{"formula": "Ca-Pb compound Ca6Pb5", "sg": "Immm", "xc": "r2SCAN+rVV10", "bulk modulus B [GPa]": 36}
{"formula": "Ce3FeC3", "sg": "Cmcm", "xc": "DFT (r2SCAN)", "bulk modulus B [GPa]": 106}